{"compound": "a-In–Ga–Zn–O with cation ratio In:Ga:Zn = 2:1:2", "system": "O atom (bonded to 3 Zn at 1.90 to 1.95 Å), melt-quench model no. 3, without defects", "method": "LAK on r²SCAN geometries", "remark": "such values missed their lab check; a learned potential made the glass; the sign means little, as η is near 1", "C_Q(¹⁷O) [MHz]": 3.43}
{"compound": "wurtzite Al0.75Sc0.25N alloyed with La at 8.33% of the cation sites", "system": "0 GPa, one Al32Sc12La4N48 quasirandom supercell, lowest of the unconstrained ferroelectric switching paths found, 48 formula units", "method": "r²SCAN+rVV10", "remark": "not checked against measurements", "energy barrier for polarization reversal [meV per formula unit]": 59.9}
{"compound": "CO2 adsorbed on the Pt (111) facet", "method": "RPBE//rev-vdW-DF2", "remark": "the same calculation in rev-vdW-DF2 missed its lab check", "Ead (negative = bound) [eV]": 0.10, "E_form (ref. H2O(g), CH4(g), H2(g)) [eV]": 2.12}
{"compound": "N-substituted 4H-SiC (P63mc, dopant concentration 7.6×10²⁰ cm⁻³, 1.56% of Si positions)", "system": "r2SCAN cell dimensions of the dopant-free crystal, periodic neutral dopants, k site 4-fold coordinated by C, local point group m, spin-orbit effects excluded", "method": "DFT-r2SCAN", "remark": "not checked against measurements; another form is close in energy, and other methods may prefer it; other states lie between the host-like edges", "calculated bandgap shift upon doping, measured between the host-like band edges [eV]": -0.078}
{"compound": "gas-phase dissociative electron attachment e⁻ + TiCp2Me2 → TiCp2Me + CH3⁻", "method": "PBE0-D3(BJ)//ωB97X-D3(BJ)", "remark": "not checked against measurements", "thermochemical threshold at 0 K [eV]": 1.71}
{"compound": "2×1-reconstructed Si(001) with all other surface sites terminated by Cl", "system": "reaction SiHCl3(g) → SiCl3* + H* (dissociative adsorption) at the two atoms of one dimer (bare Si and bare Si), periodic cell with a 2.36 nm² cross section", "method": "RPBE//r²SCAN+rVV10", "remark": "not checked against measurements", "initial-state adsorption energy ΔE_ads (negative if energetically favourable) [eV]": 0.24, "reaction energy ΔEr with respect to the isolated reactants [eV]": -0.93}
{"compound": "amorphous TiO2 with 4.1 OH per nm²", "system": "reaction O-H* + HfCp2Cl2 → O-Hf(C5H5)2Cl* + HCl (HfCp2Cl2 = dichlorobis(cyclopentadienyl)hafnium), 1.46 nm² cell, gas at 10 Pa", "method": "transition-state theory on rev-vdW-DF2//r²SCAN+rVV10", "remark": "this method missed its lab check on sticking probabilities; a lower path may exist; one patch of a glass that a learned potential made; the saddle covers only part of the step", "log10 of the net rate per site in s⁻¹ at 150 °C, ignoring competing reactions": 3.0, "log10 of the net rate per site in s⁻¹ at 250 °C, ignoring competing reactions": 2.0, "log10 of the net rate per site in s⁻¹ at 350 °C, ignoring competing reactions": 1.3, "log10 of the net rate per site in s⁻¹ at 450 °C, ignoring competing reactions": 0.8}
{"compound": "hydrogenated amorphous silicon carbonitride (SiCN:H) with 39% H (modelled as Si36N22C28H54)", "system": "reaction Si-N + H2 → Si-H + H-N of one molecule with one Si-N bond, at one 1.78 Å bond picked as typical, with the attacked Si bonded to 3 N and 1 C, and the leaving N to 3 Si at angles of 120° and 125° to the bond", "method": "rev-vdW-DF2 on r²SCAN+rVV10 geometries", "remark": "the same calculation in r2SCAN+rVV10 missed its lab check on reaction energies; the glass is a bond-switching model", "reaction energy ΔE referenced to the isolated molecule and the bare glass, negative if favorable [eV]": 1.14}
{"compound": "the gas-phase reaction ZnI → Zn + I", "method": "PBE0-D3(BJ)", "d(Zn-I) to the leaving ligand in the reactant [Å]": 2.491, "total Wiberg-Mayer bond order to the leaving ligand": 0.60, "relaxed force constant of the breaking bond [N/m]": 120, "net Bader charge on the leaving group in the reactant [e]": -0.42, "vertical bond dissociation energy, electronic energy only [kJ/mol]": 145}
{"compound": "PhEt adsorbed on Mo(321)", "system": "PhEt: ethylbenzene", "method": "RPBE//rev-vdW-DF2", "remark": "the same calculation in rev-vdW-DF2 missed its lab check", "Ead (negative = bound) [eV]": -0.84, "formation energy relative to CH4(g) and H2(g) [eV]": 7.65}
{"compound": "a-In–Ga–Zn–O with cation ratio In:Ga:Zn = 4:2:3", "system": "O atom (bonded to 2 In and 1 Ga; 3.18 Å from the defect) at interstitial H (charge +1; as a hydroxyl; nearest metals In at 2.7 Å, Ga at 2.7 Å, In at 2.8 Å, In at 2.8 Å and Ga at 3.2 Å)", "method": "DFT-r2SCAN", "remark": "not checked against measurements; a learned potential made the glass; without the cell's charged background, about 0.2 eV higher per unit of positive charge; with the core hole its sign may differ", "initial-state O 1s binding energy relative to the average for oxygen in the defect-free film [eV]": 0.21, "initial-state O 1s core-level binding energy shift relative to the same atom in the defect-free structure [eV]": 0.05}
{"compound": "isolated neutral Na–Sc atom pair", "system": "head-on approach along the lowest potential curve found, at the stated c.m. energy", "method": "scalar-relativistic LDA", "remark": "not checked against measurements", "internuclear separation at closest approach for E = 1000 eV [Å]": 0.4075, "internuclear separation at closest approach for E = 3000 eV [Å]": 0.2499}
{"compound": "polar orthorhombic (Pca21) ZrO2 with Ce on 12.5% of the cation sites, with the dopants filling adjacent cation planes in turn, normal to the polar phase's b axis", "system": "stress-free, Zr28Ce4O64 cell", "method": "DFT-PBEsol", "remark": "not checked against measurements", "one third of the trace of the optical dielectric tensor": 5.82}
{"compound": "EDA-assisted Si–Si hydrolysis step in aqueous silicon etching (cluster model SiH2(SiH3)-SiH3)", "system": "explicit solvation by 3 further H2O, 1 mol dm⁻³ etchant, by an associative mechanism", "method": "ωB97M-V/SMD//B3LYP-D4", "remark": "this method missed its lab check", "Gibbs free energy barrier at 25 °C (largest rise from the reactants or any preceding minimum) [kJ/mol]": 71.6, "base-10 logarithm of the per-bond Eyring rate in s⁻¹ at 25 °C and an etchant concentration of 1 mol L⁻¹": 0.2, "log10 of the bimolecular Eyring rate constant per bond (L mol⁻¹ s⁻¹, 25 °C, dilute limit)": 0.2}
{"compound": "aqueous cleavage of the Si-O bond of Si(CH3)3-OSi(OH)3 (a cluster model of a silylated oxide or low-k film) by HF with H3O⁺", "system": "3 additional explicit water molecules, 1 M preassociated etchant, direct pathway without adduct formation", "method": "ωB97M-V/C-PCM//B3LYP-D4", "remark": "this method missed its lab check; the change with temperature is unreliable", "log10 of the reaction rate per bond in 1/s from the Eyring equation at 80 °C with the preassociated etchant complex at 1 M": -3.0}
{"compound": "SiCl3CH3(ads) → SiCl2CH3(ads) + Cl(ads) on Si-terminated C54-phase TiSi2(111)", "method": "rev-vdW-DF2", "remark": "not checked against measurements", "energy of reaction with all species adsorbed separately [eV]": -0.45}
{"compound": "methylated amorphous SiO2 (a model of SiOCH), with 2.8 Si-CH3 and 1.4 OH per nm²", "system": "reaction O-[C3H9Si]* + Ru(EtCp)2 → O-Ru(EtCp)* + [C3H9Si]EtCp (Ru(EtCp)2 = bis(ethylcyclopentadienyl)ruthenium) at a full inhibitor layer of (diethylamino)trimethylsilane (bound by SiMe3(NEt2) + H* → SiC3H9* + C4H11N; 0.7 per nm²), 1.45 nm² cell, gas at 10 Pa", "method": "transition-state theory on optB88-vdW//r²SCAN+rVV10", "remark": "not checked against measurements; from a constrained structure, not a true saddle; one patch of a glass that a learned potential made; the slab may have a lower form; with estimated vibrations", "log10[k(250 °C)/s⁻¹] for the adsorbed precursor state reacting": -28.6}
{"compound": "a-In–Ga–Zn–O with cation ratio In:Ga:Zn = 5:1:6", "system": "90 O atoms, melt-quench model no. 3, without defects", "method": "HSE06 on r²SCAN geometries", "remark": "such values missed their lab check; a learned potential made the glass", "avg. ¹⁷O QCC magnitude (C_Q, all sites) [MHz]": 3.15, "average absolute ¹⁷O NQCC (C_Q) across the 24 sites bonded to 3 metal cations [MHz]": 4.49, "average absolute ¹⁷O NQCC (C_Q) across the 65 sites bonded to 4 metal cations [MHz]": 2.68}
{"compound": "bare monoclinic-phase ZrO2 (-111) substrate", "system": "surface Zr atom (bonded to 6 O, and to F of the adsorbate; 1.2 Å below the adsorbate-free surface's top heavy atom) beside reacted F2 (split into 2 × F (on Zr)), adsorption density 0.75 nm⁻²", "method": "HSE06 ΔSCF on r²SCAN+rVV10 geometries", "remark": "its lab check passed, but had no case like this; other products may be lower; less sure for a transition metal in a compound", "zirconium 3d5/2 core-electron binding energy shift (ΔCEBE) from the same level in the substrate [eV]": 0.40}
{"compound": "second intermediate formed during Si–N scission of the Si3N4 model cluster Si(NH2)2F-NHSiH3 by OH⁻ in water", "system": "3 further explicit waters, etchant at 1 mol/L, associative path; at this point: adduct", "method": "B3LYP-D4/C-PCM", "length of the Si–N bond to the leaving group [Å]": 2.126, "new Si–O bond length [Å]": 1.658, "bond angle between the newly attached and departing groups [°]": 88}
{"compound": "amorphous HfO2 with 6.7 OH per nm²", "system": "MoCl5 adsorbed on a full inhibitor layer of acetylacetone (enol) (bound by Hacac + OH* → C5H7O2* + H2O; 3.3 per nm²), less one molecule per cell,, 1.19 nm² cell", "method": "transition-state theory on rev-vdW-DF2//r²SCAN+rVV10", "remark": "not checked against measurements; one patch of a glass that a learned potential made; with estimated vibrations", "Arrhenius activation energy for molecular desorption (400 °C) [eV]": 0.57, "log10 of the first-order rate constant for molecular desorption in s⁻¹ at 250 °C": 11.0, "log10 of the first-order rate constant for molecular desorption in s⁻¹ at 400 °C": 12.3, "log10 of the first-order rate constant for molecular desorption in s⁻¹ at 550 °C": 13.0}
{"compound": "V_O in a-Ga-Zn-O (Ga:Zn = 1:1)", "system": "162-atom model no. 5", "method": "r²SCAN + transition-state theory", "remark": "a learned potential made the glass; not checked against measurements; a lower path may be missing", "activation energy of the defect diffusion coefficient, charge +2, 100–400 °C [eV]": 1.54, "lg(D0 / cm² s⁻¹), charge state +2, Arrhenius fit over 100–400 °C": -1.6}
{"compound": "monoclinic (P21/c) HfO2 with Y on 6.25% of the cation sites, Gd on 6.25% of the cation sites and compensating vacancies on 3.12% of the O sites", "system": "stress-free, one quasi-random Hf28Y2Gd2O62 cell", "method": "r²SCAN+rVV10", "remark": "not checked against measurements", "shortest lattice parameter of the pseudocubic cell [Å]": 5.144, "intermediate edge length of the pseudocubic cell [Å]": 5.204, "longest pseudocubic axis [Å]": 5.300}
{"compound": "Ru", "space_group": "P63/mmc", "system": "randomly placed interstitial B atoms, 6.2 per 100 lattice sites, atoms at rest, averaged over directions", "method": "r²SCAN + Kubo-Greenwood on PBEsol geometries", "remark": "not checked against measurements", "residual resistivity ρ0 [uOhm cm]": 17.9, "specific residual resistivity of the defects ρ0/c [μΩ cm per % of sites]": 2.9}